{"compound": "ordered CsTe₀.₅Se₀.₅S₂", "space_group": "No. 1", "method": "HSE06", "remark": "doubtful", "directional harmonic mean hole mass ⟨1/mh*⟩⁻¹ [m_0]": 0.838}
{"compound": "ordered Na₂Si₀.₅Ge₀.₅O₃", "space_group": "No. 8", "system": "2 + 2 superlattice", "method": "r2SCAN", "remark": "doubtful", "directional harmonic mean hole mass ⟨1/mh*⟩⁻¹ [m_0]": 5.094}
{"compound": "CdGeN₂", "space_group": "No. 122", "method": "LAK", "remark": "doubtful", "directional harmonic mean hole mass ⟨1/mh*⟩⁻¹ [m_0]": 1.253}
{"compound": "MgZnC", "space_group": "F-43m", "system": "1 + 1 superlattice", "method": "LDA", "directional harmonic mean hole mass ⟨1/mh*⟩⁻¹ [m_0]": 0.245, "VRH shear modulus G [GPa]": 86.95, "VRH Young's modulus [GPa]": 213.7, "highest Gamma-point phonon wavenumber of the calculated cell [1/cm]": 443.6, "Poisson's ratio from the Hill-averaged bulk and shear moduli": 0.229, "isotropic aggregate VP [km/s]": 7.110}
{"compound": "ordered MgSi₀.₅Ge₀.₅O₃", "space_group": "No. 12", "system": "1 + 1 superlattice", "method": "mBJ", "remark": "doubtful", "directional harmonic mean hole mass ⟨1/mh*⟩⁻¹ [m_0]": 1.429}
{"compound": "ordered RbSr₀.₅Ca₀.₅As₀.₅P₀.₅", "space_group": "No. 6", "system": "2 + 2 superlattice", "method": "HSE06", "directional harmonic mean hole mass ⟨1/mh*⟩⁻¹ [m_0]": 1.093}
{"compound": "ordered AlSb₀.₅As₀.₅", "space_group": "No. 65", "system": "1 + 1 superlattice", "method": "r2SCAN+D4", "directional harmonic mean hole mass ⟨1/mh*⟩⁻¹ [m_0]": 0.362, "median optical transition energy [eV]": 4.376}
{"compound": "Ag2AlGaO4", "space_group": "R-3m", "system": "2 + 2 superlattice", "method": "HSE06", "remark": "doubtful", "directional harmonic mean hole mass ⟨1/mh*⟩⁻¹ [m_0]": 0.794}
{"compound": "InScAg₂S₄", "space_group": "No. 82", "system": "1 + 1 superlattice", "method": "r2SCAN", "directional harmonic mean hole mass ⟨1/mh*⟩⁻¹ [m_0]": 2.089}
{"compound": "Ag₂KFrTe₂", "space_group": "No. 164", "method": "PBEsol", "directional harmonic mean hole mass ⟨1/mh*⟩⁻¹ [m_0]": 0.105, "VRH shear modulus G [GPa]": 15.40, "VRH Young's modulus [GPa]": 38.84, "elastic constant C11 [GPa]": 70.96, "elastic constant C12 [GPa]": 32.02, "elastic constant C13 [GPa]": 11.58}
{"compound": "AgPO2", "space_group": "Pm", "method": "HLE17", "directional harmonic mean hole mass ⟨1/mh*⟩⁻¹ [m_0]": 0.731}
{"compound": "LuGdO₃", "space_group": "No. 156", "system": "1 + 1 superlattice", "method": "WC", "directional harmonic mean hole mass ⟨1/mh*⟩⁻¹ [m_0]": 0.962, "max. atomic spin moment ms [μB]": 6.878}
{"compound": "ZrSrN₂", "space_group": "No. 166", "method": "r2SCAN", "directional harmonic mean hole mass ⟨1/mh*⟩⁻¹ [m_0]": 0.425}
{"compound": "CdSiP₂", "space_group": "No. 122", "method": "mBJ", "directional harmonic mean hole mass ⟨1/mh*⟩⁻¹ [m_0]": 0.406, "expt.": "hole mass 0.7 m_e (chalcopyrite)"}
{"compound": "Sc₂SeSF₂", "space_group": "No. 99", "system": "1 + 1 superlattice", "method": "mBJ", "directional harmonic mean hole mass ⟨1/mh*⟩⁻¹ [m_0]": 0.582}
{"compound": "CsRbAgCuTe2", "space_group": "P3m1", "system": "1 + 1 superlattice", "method": "PBEsol", "directional harmonic mean hole mass ⟨1/mh*⟩⁻¹ [m_0]": 0.138}
{"compound": "MgCdAt4", "space_group": "P2221", "system": "2 + 2 superlattice", "method": "r2SCAN", "directional harmonic mean hole mass ⟨1/mh*⟩⁻¹ [m_0]": 0.643}
{"compound": "ordered KSn₀.₅Ge₀.₅As₀.₅Sb₀.₂₅P₀.₂₅", "space_group": "No. 8", "system": "1 + 1 superlattice", "method": "LAK", "directional harmonic mean hole mass ⟨1/mh*⟩⁻¹ [m_0]": 0.415}
{"compound": "ordered Cs₀.₅K₀.₅BaSb", "space_group": "No. 164", "system": "1 + 1 superlattice", "method": "TPSS", "directional harmonic mean hole mass ⟨1/mh*⟩⁻¹ [m_0]": 0.174}
{"compound": "CuRbC₂", "space_group": "No. 131", "method": "mBJ", "remark": "doubtful", "directional harmonic mean hole mass ⟨1/mh*⟩⁻¹ [m_0]": 1.325}
{"compound": "LaAgCdP2", "space_group": "P3m1", "method": "HSE06", "directional harmonic mean hole mass ⟨1/mh*⟩⁻¹ [m_0]": 0.244}
{"compound": "ordered CsBa₀.₅Sr₀.₅Sb", "space_group": "No. 51", "system": "2 + 2 superlattice", "method": "LDA", "directional harmonic mean hole mass ⟨1/mh*⟩⁻¹ [m_0]": 1.249}
{"compound": "ordered Sn₀.₅Ge₀.₅Se₀.₅Te₀.₅", "space_group": "No. 160", "method": "revTPSS", "directional harmonic mean hole mass ⟨1/mh*⟩⁻¹ [m_0]": 0.171}
{"compound": "CaNaSb", "space_group": "No. 216", "method": "LDA", "directional harmonic mean hole mass ⟨1/mh*⟩⁻¹ [m_0]": 1.880}